Simulation summary

1. Li2UHf2S6 in C2/m: r²SCAN cell volume per atom 20.4 Å³ per atom
2. NbO2 in I41/a: r²SCAN B/G 2.58, longitudinal wave velocity 7.68 km s⁻¹, sound velocity v$_T$ (shear mode) 3.88 km s⁻¹, mean sound speed 4.35 km s⁻¹, Debye temperature θ$_D$ 570 K, κ$_{min}$ 1.7 W/mK [lab value: NbO2 (tetragonal, I41/a): longitudinal speed of sound = 7.877 km/s (298 K, Hill average from single-crystal constants, ultrasonic pulse), transverse speed of sound = 4.069 km/s (298 K, Hill average from single-crystal constants, ultrasonic pulse), Debye temperature = 597.1 K (298 K, from elastic constants, Hill average from single-crystal constants, ultrasonic pulse)]
3. Hf$_4$CaSe$_8$ in R-3m, #166: r2SCAN+rVV10 resistivity × MFP, worst axis 130 ×10⁻¹⁶ Ω m²
4. LaTlO in P4/nmm, #129: r²SCAN interband contribution to ε$_2$ at 0.5 eV 24, interband contribution to ε$_2$ at 0.75 eV 11, interband contribution to ε$_2$ at 1 eV 3.7, interband contribution to ε$_2$ at 1.25 eV 7.0, interband contribution to ε$_2$ at 1.5 eV 20, interband contribution to ε$_2$ at 2 eV 16